Calculated properties

formula & case & functional & remark & axial ¹⁹⁵Pt hyperfine coupling b (A∥ = a + 2b) [MHz] \\
\hline
zinc-blende gallium(III) phosphide & Pt incorporated on the Ga sublattice (Pt$_\text{Ga}$), charge -2, spin 1/2, about Cs symmetry, nucleus: Pt with 4 P at 2.32 to 2.33 Å, part of the defect and with the most spin & r²SCAN on HSE06 geometries & transition-metal guests' couplings missed their lab check; the orbital term is left out, and may be large; in a test radical the isotropic part was over 25% off the all-electron value & 243 \\